DFT results

Calculations on Ca2OsH6 (#225) with r²SCAN yield a dNN(Os–H) of 1.71 Å and a dNN(Ca–H) of 2.55 Å.
Calculations on Ti3V2P3 (#193) with r²SCAN yield a R(450 nm) of 50 %, a R(550 nm) of 55 %, a R(633 nm) of 60 % and a R(650 nm) of 59 %.
With r²SCAN, we obtain for YPdAl6 (#123) an EFG Vzz (Y) of 4.43 ×10²¹ V/m², an Y quadrupolar asymmetry parameter ηQ of 0.00, an EFG Vzz (Pd) of 2.31 ×10²¹ V/m², a Pd quadrupolar asymmetry parameter ηQ of 0.00, a magnitude of e²qQ/h at the Pd site of 36.9 MHz and a frequency of the uppermost Pd NQR line of 11.1 MHz.
With r2SCAN+rVV10, we obtain for Ag2IBr (#122) an Ag 4d PDOS per atom integrated over occupied states of 9.9, a barycentre of the filled part of the Ag 4d band referenced to the valence band edge Ev of -2.79 eV, an I 5p PDOS per atom integrated over occupied states of 5.5, a barycentre of the filled part of the I 5p band referenced to the valence band edge Ev of -2.55 eV, a Br 4p PDOS per atom integrated over occupied states of 5.6 and a barycentre of the filled part of the Br 4p band referenced to the valence band edge Ev of -3.13 eV.
Calculations on Y8Sb3AsTe4 (#166) with r2SCAN+rVV10 yield a width of the hyperbolic frequency range of 0.00 eV and a ⟨ε2^inter⟩ (800–2500 nm) of 4.3.
Calculations on MnBO3 (#2) with r2SCAN+U yield an average Mn Bader charge of 1.89 e, an average B Bader charge of 2.42 e and an average O Bader charge of -1.44 e.
With r2SCAN+U, we obtain for Cs3CrO4 (#5) a m*h (20° off [101]) of 4.8 m_0, a m*h (14° off [10−1]) of 9.2 m_0 and a mh* along b of 9.8 m_0.
Calculations on Fe2VGe (Fm-3m) with r²SCAN yield a density of states at the Fermi level of 0.34 per eV per atom.
With r2SCAN+rVV10, we obtain for Cs3AuHCl (P21/m) a dNN(Cs–H) of 3.01 Å, a dNN(Cs–Cl) of 3.44 Å and a dNN(Cs–Au) of 3.63 Å.
Calculations on Ba2MgNbO6 (Fm-3m) with HSE06 yield a theoretical band gap in one spin channel of 5.48 eV.
Calculations on LaCuSi (#71) with r²SCAN yield a N_5d(EF) of La in states/(eV·La atom) of 0.58, a N_4f(EF) of La in states/(eV·La atom) of 0.041, a N_3d(EF) of Cu in states/(eV·Cu atom) of 0.063 and a N_3p(EF) of Si in states/(eV·Si atom) of 0.15.
With r²SCAN, we obtain for Na2Pd(SeO3)2 (C2/m) an energy separation ΔE to the next valence band of 0.12 eV.
Calculations on Tl2RuBr2F4 (#2) with r2SCAN shifted to the HSE06 gap yield a n∞ of 2.02, an ε∞ of 4.09, an index of refraction at 589 nm of 1.89, a zero-frequency electronic birefringence Δn(0) of 0.235, a birefringence (λ = 589 nm) of 0.654 and an E_onset (direct absorption, α = 1/μm) of 1.74 eV.
Calculations on SrEuGe2N4 (#82) with r2SCAN shifted to the HSE06 gap yield a theoretical E_onset − Eg of 0.49 eV, an E_onset (direct absorption, α = 10/μm) of 3.16 eV, an α at 589 nm (direct transitions only) of 0.00 per μm and an ideal solar cell efficiency η (thickness L = 0.5 μm, direct absorption) of 4.9 %.
With r²SCAN, we obtain for MnGeOS (#61) a dNN(Ge–O) of 1.90 Å, a dNN(Mn–O) of 2.15 Å and a dNN(Ge–S) of 2.36 Å.
With r²SCAN, we obtain for Cu2CdSiTeS3 (#8) an average Bader volume of Cu of 14.6 Å³, an average Bader volume of Cd of 20.3 Å³, an average Bader volume of Si of 8.5 Å³, an average Bader volume of Te of 34.2 Å³ and an average Bader volume of S of 25.5 Å³.
Calculations on Mg3MoPt12 (#123) with r²SCAN yield an average Bader volume of Mg of 4.9 Å³, an average Bader volume of Mo of 12.0 Å³ and an average Bader volume of Pt of 18.0 Å³.
With r2SCAN + SOC, we obtain for BaSnTe3 (#12) a spin-orbit-induced spin splitting in the valence band of 0.00 meV, a spin-splitting parameter α of the valence band of 0.00 eV Å, a conduction-band spin splitting of 0.00 meV and a spin-splitting strength α in the conduction band of 0.00 eV Å.
With r2SCAN+rVV10, we obtain for BaGe3Se4 (#6) a second-order elastic constant C44 of 26.3 GPa, a second-order elastic constant C55 of 16.6 GPa, a second-order elastic constant C66 of 31.7 GPa, a second-order elastic constant C15 of -3.0 GPa, a second-order elastic constant C25 of 2.9 GPa and a second-order elastic constant C35 of 1.2 GPa.
With r²SCAN, we obtain for V3Co4Zn (#123) a local magnetic moment on Co of 1.31 μ_B and a local magnetic moment on Zn of -0.04 μ_B.
Calculations on Cs2TlBr3 (#12) with r2SCAN+rVV10 yield a Cs 5p PDOS per atom integrated over occupied states of 6.0, a barycentre of the filled part of the Cs 5p band referenced to the valence band edge Ev of -6.93 eV, a Tl 6s PDOS per atom integrated over occupied states of 2.0, a barycentre of the filled part of the Tl 6s band referenced to the valence band edge Ev of -3.24 eV, a Tl 6p PDOS per atom integrated over occupied states of 0.8 and a Br 4p PDOS per atom integrated over occupied states of 5.7.
Calculations on NaMnCrF6 (P321) with HSE06 yield a theoretical minimum direct band gap of 5.20 eV.
Calculations on C16H15AgN4O3S (#2) with r2SCAN + SOC yield a spin-orbit-induced spin splitting in the valence band of 0.00 meV, a spin-splitting parameter α of the valence band of 0.00 eV Å, a conduction-band spin splitting of 0.00 meV and a spin-splitting strength α in the conduction band of 0.00 eV Å.
With r2SCAN+rVV10, we obtain for C12H8Ag2N8O6 (#15) an average Bader volume of Ag of 19.9 Å³, an average Bader volume of C of 9.2 Å³, an average Bader volume of O of 14.5 Å³, an average Bader volume of N of 10.7 Å³ and an average Bader volume of H of 5.2 Å³.
With r2SCAN+rVV10, we obtain for Co3RhTe8 (#12) a R(450 nm) of 52 %, a R(550 nm) of 55 %, a R(633 nm) of 52 % and a R(650 nm) of 51 %.
With r²SCAN, we obtain for LaAgAl2Si (#107) a density of states at the Fermi level of 0.35 per eV per atom.
Calculations on HfTiFe (Imma) with r²SCAN yield a local magnetic moment on Hf of -0.36 μ_B, a local magnetic moment on Ti of -0.65 μ_B and a local magnetic moment on Fe of 2.01 μ_B.
Calculations on In12Ga3Sn (#47) with r²SCAN yield a L* value of 96, a colour parameter a* of 0.00, a yellowness (b*) of 0.00 and a C* (CIELAB color) of 0.00.
With r²SCAN, we obtain for BaZn2Ga (#166) a ρλ along the worst axis of 22.2 ×10⁻¹⁶ Ω m².
Calculations on La3Ag4Zn4 (#71) with r²SCAN yield an Im ε_inter at ħω = 0.5 eV of 105, an Im ε_inter at ħω = 0.75 eV of 70, an Im ε_inter at ħω = 1 eV of 39, an Im ε_inter at ħω = 1.25 eV of 24, an Im ε_inter at ħω = 1.5 eV of 16 and an Im ε_inter at ħω = 2 eV of 11.
With r2SCAN+rVV10, we obtain for C7H11NOS (#2) a C 2p PDOS per atom integrated over occupied states of 2.8, a barycentre of the filled part of the C 2p band referenced to the valence band edge Ev of -5.21 eV, a H 1s PDOS per atom integrated over occupied states of 0.7, a barycentre of the filled part of the H 1s band referenced to the valence band edge Ev of -5.65 eV, an O 2p PDOS per atom integrated over occupied states of 4.7 and a barycentre of the filled part of the O 2p band referenced to the valence band edge Ev of -3.31 eV.
Calculations on K3Sm2ErO6 (#12) with r²SCAN yield an atomic volume of 16.6 Å3/atom.